[DFT-r2SCAN] AlLaSeTe [Pm], -1.5% uniaxial strain along [010]: theoretical smallest valence-to-conduction band gap at the same k-point = 0.962 eV
[DD-RSH-CAM] B2CSe [I-42d]: theoretical smallest valence-to-conduction band gap at the same k-point = 1.651 eV
[DFT-r2SCAN] CaCs2O4Sn [P-1], P-1 order: average volume per atom = 17.6 Å^3/atom
[DFT-PBEsol] SrVFeP2 [I-4m2]: average volume per atom = 17.0 Å^3/atom
[DFT-r2SCAN] AuCdF5 [P-1], on the lattice of CaAuF5: me* = 2.62 m_0
[DFT-r2SCAN] FeMnPtTi [Pmmm], -2.4% uniaxial strain along [001] (remark: doubtful): D(E) averaged from about 0.2 eV below to about 0.2 eV above EF = 0.598 states/eV per atom, average electron speed at the Fermi level = 3.008 10⁵ m/s, spin polarization near the Fermi level = -80.52 %, largest atomic spin magnetic moment = 3.579 μB, E_strain = 1.181 meV atom⁻¹, uniaxial stress (+ tensile, − compressive) = -0.797 GPa
[DFT-HSE06] Al4InN7Y2 [R3m]: theoretical smallest valence-to-conduction band gap at the same k-point = 2.486 eV
[TM] Ru4GaGe3 [R3]: D(E) averaged from about 0.2 eV below to about 0.2 eV above EF = 0.494 states/eV per atom
[DFT-r2SCAN] Ge4Nb3Ti4 [Immm], on the lattice of Nb3Co4Ge4: D(E) averaged from about 0.4 eV below to about 0.4 eV above EF = 0.552 states/eV per atom
[DFT (LDA)] CrSe8Te3 [P-3m1]: D(E) averaged from about 0.4 eV below to about 0.4 eV above EF = 0.361 states/eV per atom, spin polarization near the Fermi level = 52.68 %, largest atomic spin magnetic moment = 2.345 μB
[MVS] C5H12Cl2N2Pd [P212121], at 4.5 GPa: theoretical smallest valence-to-conduction band gap at the same k-point = 2.272 eV
[DFT-r2SCAN] AsClCu2 [P3m1], at 3 GPa: cell parameter a = 3.326 Å, unit cell dimension c = 6.867 Å, mass density = 5.996 g/cc, mean nearest-neighbour (NN) spacing = 2.341 Å, shortest Cl–X distance (X in the first shell) = 2.228 Å, d_max from Cl to its first coordination shell = 2.477 Å